First-principles data

| Crystal | System | Theory | Ge-O distance at the transition state (a bond that the reaction forms) [Å] | Ge-H distance at the transition state (a bond that the reaction forms) [Å] | Oxygen–hydrogen separation in the transition state for the bond that breaks [Å] | TS bond distance of the Ge–Ge bond cleaved in the reaction [Å] |
|---|---|---|---|---|---|---|
| (111) surface of germanium with every outermost atom terminated by a single hydrogen atom | etch step (*Ge)GeH3 + H2O(g) → *GeH + GeH3(OH)(g) (H2O breaking the last Ge-Ge back bond), cell area 1.25 nm² | r²SCAN+rVV10 | 2.02 | 2.25 | 1.01 | 3.14 |